Computed values

r2SCAN meta-GGA predicts that O on N's site in a stack of amorphous HfO2 between TaN(001) electrodes (in the electrode's outer plane at interface 1, at a site bonded to 1 Hf + 5 Ta, 8.0×10¹³ per cm²) (remark: one site in one model) has a shortest interatomic distance from the O atom to a bonded neighbor, Hf of 2.2 angstrom and a Q_Bader(O) of -1.43 e.